Simulation summary

| Compound | Symmetry | System | Functional | Remark | Result |
|---|---|---|---|---|---|
| excess hydrogen atom in a-Ti₃₅Si₂₂N₄₃ | - | in one cell, at the highest saddle of the easiest endless path, with nearby atoms N 1.41, Ti 1.82, Ti 2.19 Å away | r2SCAN | a learned potential made the glass | Bader charge on H -0.11 e; approximate partial volume of H 0.9 Å^3; change in the cell's magnetic moment on adding H 0.22 μB; largest shift in a host atom's position (one titanium atom) 0.14 Å |
| dissociation of TiF(NH₃) into Ti(NH₃) and F in the gas phase | - | - | PBE0-D3(BJ)//ωB97X-D3(BJ) | not checked against measurements; a ground state's spin is unsure | BDE at 0 K 6.24 eV |
| wurtzite ZnO | P6₃mc, No. 186 | Mg-for-Zn substitution adjacent to a vacancy on the Zn sublattice, charge +1, spin 3/2, about Cs symmetry, nucleus: Mg with 4 O at 1.92 to 1.98 Å, part of the defect, 4.74 Å from the atom with the most spin | HSE06 | - | ²⁵Mg NQCC -4.50 MHz; quadrupolar asymmetry parameter η_Q 0.43; Voronoi spin population of the atom -0.002 electrons |
| gas-phase reaction SiMe3Cl + HF → SiMe2FCl + CH4 | - | - | r2SCAN-D4//PBE0-D3(BJ) | not checked against measurements; the barrier from the reactants' complex may be much higher | enthalpy of activation at 298 K (one step, relative to separated reactants) 116.7 kJ mol⁻¹ |